Simulation summary

Compound, Space group, Case, Method, ΔHf [eV/atom], lab value
Se2 Si1, Ibam, -, hybrid DFT (HSE06), -0.54, "Se2 Si1 (phase not stated): formation enthalpy = -177.6 kJ/mol, or -0.6136 eV/atom (single crystal, 298.15 K, fluorine combustion calorimetry)"
Ni1 O3 Sn1, R3c, -, r²SCAN+U, -1.65, -
Al2 Ga6 Mg2 Ni9, R-3m, -, DFT (r2SCAN), -0.41, -
As1 F1 Mn2, I212121, -, DFT (r2SCAN), -1.18, -
Al2 Ge2 O7, P-1, -, DFT (r2SCAN), -2.47, -
Al1 Ca1 H24 Ir2 Re1 Y4, R3m, -, DFT (r2SCAN), -0.52, -
C2 Fe1 U1, P4/nmm, NSP calculation, DFT (r2SCAN), -0.07, -
Ca1 Dy1 N2 Nb1 O4 Ti1, Pc, -, MS2, -2.59, -
Mg1 Ru1 Se4, P21/c, -, DFT (r2SCAN), -0.69, -
La4 Ni1 Os6 Pt1, R-3m, -, DFT (r2SCAN), -0.27, -
Cu1 Hf3 Na1 Pt3 Sb2 Sn2, R3m, -, DFT (r2SCAN), -0.89, -
rutile TiO2, -, -, r²SCAN+U, -3.29, "formation enthalpy = -945 kJ/mol (rutile, 298.15 K)"